Calculated properties

[PBEsol] W2Mo(001) slab [#139], 9.4 Å film: surface energy = 4.34 J/m²
[HSE06] HfTi3O8 [Cm]: computed widest gap near the Fermi level = 3.896 eV, computed gap between filled and empty levels = 3.896 eV
[HISS+SOC] 3C-gallium monophosphide, Bi atom occupying a P lattice site, 3.7% Bi: computed widest gap near the Fermi level = 2.167 eV, computed gap between filled and empty levels = 2.167 eV; vs expt.: GaP (F-43m): band gap 2.3 eV (p-type)
[r²SCAN] In2GaAsSb2 [#115], neutral In-on-Ga antisite defect, 24-atom cell, from the pure elements: formation energy = 0.03 eV
[WC] SrCu2Se2(11-20) slab [#164], 8.2 Å film (remark: doubtful: it includes the strain energy of another functional's geometry): surface energy = 0.44 J/m²
[HSE06] Ca2RhAgN [P4/mmm], neutral Ag vacancy, 30-atom cell: density of states within about 0.4 eV of the Fermi level = 0.323 states/eV per atom
[r²SCAN] Ti3FeRu5Si3 [#44]: volume = 12.9 Å³ per atom
[HSE06] CoNi2Cu(11-20) slab [#166], 3.7 Å film: work function = 4.17 eV